Calculated properties

Calculations on electron attachment to an isolated C2H3Cl molecule with dissociation into neutral CHCl and the CH2⁻ anion (parent molecule: chloroethylene) with B2GP-PLYP-D3(BJ)//ωB97X-D3(BJ) (remark: not checked against measurements; a ground state's spin is unsure) yield a thermodynamic threshold (T = 0 K) of 6.50 eV. With CCSD(T)//ωB97X-D3(BJ), we obtain for the gas-phase dissociative electron attachment e⁻ + SiCl2(OEt) → SiCl2 + OEt⁻ (remark: not checked against measurements) a thermodynamic threshold (T = 0 K) of 1.41 eV.